Zr3Co3Ge2Si in P-6 by MACE-MPA-0 (machine-learned potential) => average volume per atom 15.4 Å³ per atom